Simulation summary

[HISS] α-quartz SiO2 [P3221], interstitial F next to interstitial H, net spin 1 μB at charge +1 and 0 μB at charge 0, in a metastable form at charge +1 (remark: from an extrapolated curve; such values missed their lab check): relaxation energy (charge +1, from the geometry of charge 0) = 1.52 eV, Huang Rhys factor (charge +1, from the geometry of charge 0) = 43
[r2SCAN+rVV10] polar Pca2₁ orthorhombic HfO2, (111) film, equibiaxial strain 0%, lowest known unconstrained path from this search for polarization switching in 32 f.u.: volume per cation site (at the transition state) = 33.01 Å³, calculated band gap (at the transition state) = 5.01 eV
[r²SCAN] low-density a-InGaZnO4 model with ρ = 5.24 g·cm⁻³, O atom (bonded to 1 Ga and 3 Zn; to 1 Ga and 2 Zn without the defect; 2.58 Å from the defect) at interstitial H (charge -1; as H on metal; nearest metals Zn at 1.6 Å, Zn at 1.7 Å, Ga at 2.7 Å, Zn at 3.1 Å and In at 3.1 Å) (remark: such values missed their lab check; a learned potential made the glass; usually not the lowest form at this charge; the sign means little, as η is near 1): quadrupole coupling C_Q of ¹⁷O = -2.43 MHz, field-gradient asymmetry η = 0.93
[HSE] elemental silicon-I, substitutional palladium, charge -1, spin 1/2, about C1 symmetry, nucleus: Si with 3 Si at 2.34 to 2.37 Å and 1 Pd at 2.35 Å, 2.35 Å from the atom with the most spin (remark: not the lowest state that a search found; the ground state is unsure; rough, as it's sensitive to the k-mesh; the isotropic part lacks core polarization): isotropic ²⁹Si hyperfine coupling a = -148 MHz, axial ²⁹Si hyperfine coupling b (A∥ = a + 2b) = -20.0 MHz